Computed values

BaLaSn2Zn2 (P-3m1, no. 164) by r2SCAN -> magnetic moment 0.00 μB/atom
CoIrO6Sr2 (P-1, no. 2) by r²SCAN+U -> magnetic moment 0.00 μB/atom
Co2F3 (R-3c, no. 167) by r²SCAN+U -> magnetic moment 0.00 μB/atom
AlFe3O6 (R3, no. 146) by PBE -> magnetic moment 0.50 μB/atom
FeVMoO7 (R3) by r2SCAN -> magnetic moment 0.00 μB/atom
F6FeKPd (Pmmm, no. 47) by r²SCAN+U -> magnetic moment 0.00 μB/atom
KO8ScW2 (C2/m, no. 12) by r2SCAN -> magnetic moment 0.00 μB/atom
CoCrO4 (Cmmm, no. 65) by r²SCAN+U -> magnetic moment 0.17 μB/atom